TiO₂(B); DFT (r2SCAN); shear modulus 67 GPa; Young's modulus 182 GPa; vs expt.: TiO2 (rutile, P42/mnm): shear modulus = 113.1 GPa, Young's modulus = 282 GPa (polycrystal, 298 K)
Na5UO5 (C2/m); DFT (r2SCAN); shear modulus 41 GPa; Young's modulus 103 GPa
Sc₆SbSe₄ (C2/m, no. 12); DFT (r2SCAN); shear modulus 40 GPa; Young's modulus 102 GPa
vaesite (NiS₂); DFT (r2SCAN); shear modulus 70 GPa; Young's modulus 168 GPa
CdSbAs (C2, no. 5); r2SCAN+rVV10; shear modulus 19 GPa; Young's modulus 49 GPa
YZr₃Ir₂ (Fd3̄m, no. 227); DFT (r2SCAN); shear modulus 29 GPa; Young's modulus 79 GPa
Ba₂CeCu₄O₈ (Cmmm, no. 65); r2SCAN+U; shear modulus 51 GPa; Young's modulus 135 GPa
Nb2Co3Ge (P63/mmc); DFT (r2SCAN); shear modulus 95 GPa; Young's modulus 246 GPa
CuCd2GaTe4 (I-42m); DFT (r2SCAN); shear modulus 19 GPa; Young's modulus 50 GPa
Li2SrZn2Si2 (R-3m); DFT-PBEsol; shear modulus 42 GPa; Young's modulus 98 GPa
Nb2O2(Se2O5)(SeO3)2 (P1); r2SCAN+rVV10; shear modulus 27 GPa; Young's modulus 67 GPa
Sn₄As₃ (R3m, no. 160); r2SCAN+rVV10; shear modulus 26 GPa; Young's modulus 65 GPa
Sm₂Mo₂C₃ (C2/m, no. 12); DFT (r2SCAN); shear modulus 71 GPa; Young's modulus 185 GPa
Y₂CTe (P6₃/mmc, no. 194); DFT (r2SCAN); shear modulus 61 GPa; Young's modulus 151 GPa
Sr₄Os₆O₁₉ (I23, no. 197); DFT (r2SCAN); shear modulus 51 GPa; Young's modulus 135 GPa
Ca3N (P-3m1); DFT-PBEsol; shear modulus 17 GPa; Young's modulus 44 GPa
NdFe3(BO3)4 (R32); r2SCAN+U; shear modulus 56 GPa; Young's modulus 152 GPa
CaLaN4 (I41/amd); DFT (r2SCAN); shear modulus 42 GPa; Young's modulus 112 GPa
Mn₄RhS₈ (R3m, no. 160); DFT (r2SCAN); shear modulus 27 GPa; Young's modulus 72 GPa
CaCd₂Sb₂ (P3̄m1, no. 164); DFT (r2SCAN); shear modulus 23 GPa; Young's modulus 58 GPa
Zr₈SnSi₇ (P1̄, no. 2); DFT (r2SCAN); shear modulus 89 GPa; Young's modulus 220 GPa
CaAg₂Au₄ (I4/mmm, no. 139); DFT (r2SCAN); shear modulus 25 GPa; Young's modulus 69 GPa
DyAgIn₂ (I4/mmm, no. 139); DFT (r2SCAN); shear modulus 36 GPa; Young's modulus 93 GPa
Na2Zr(OH)6 (P-3); r2SCAN+rVV10; shear modulus 23 GPa; Young's modulus 57 GPa
Rb4P2Se9 (C2/c); r2SCAN+rVV10; shear modulus 8 GPa; Young's modulus 21 GPa
FeCo₃Al₂ (P3̄m1, no. 164); DFT (r2SCAN); shear modulus 117 GPa; Young's modulus 292 GPa
Zr₅In₃C (P6₃/mcm, no. 193); DFT (r2SCAN); shear modulus 63 GPa; Young's modulus 158 GPa
Zr6RuBi2 (P-62m); DFT (r2SCAN); shear modulus 55 GPa; Young's modulus 142 GPa
Heusler Ni₂MnGe; DFT (r2SCAN); shear modulus 36 GPa; Young's modulus 101 GPa
In₃AsSe₂S (Cm, no. 8); r2SCAN+rVV10; shear modulus 16 GPa; Young's modulus 42 GPa
Pr₃SbTe₂ (C2/m, no. 12); r2SCAN+rVV10; shear modulus 30 GPa; Young's modulus 78 GPa
Sc₃RhC₄ (C2/m, no. 12); DFT (r2SCAN); shear modulus 126 GPa; Young's modulus 309 GPa